Computed values

r2SCAN+rVV10 predicts that a ferroelectric Pca2_1 Hf0.5Zr0.5O2(001) film sandwiched between Ti-terminated TiN(111) electrodes under short-circuit conditions (8 cation planes thick, ordered alloy, rock-salt TiN strained to fit the film, single domain, polarization counted from cubic fluorite, with Ge in place of all the outermost cations at its top interface, polarized toward the top interface, at the interface that the polarization points away from) (remark: not checked against measurements; an interface reacted) has an areal number density of film O to electrode Ti contacts of 22.7 per nm², a minimum distance between O in the film and Ti in the electrode of 2.08 Å, a mean separation of film O and electrode Ti atoms in contact across the interface of 2.15 Å, an areal number density of film Zr to electrode Ti contacts of 13.9 per nm², a minimum distance between Zr in the film and Ti in the electrode of 2.93 Å and a mean separation of film Zr and electrode Ti atoms in contact across the interface of 3.49 Å.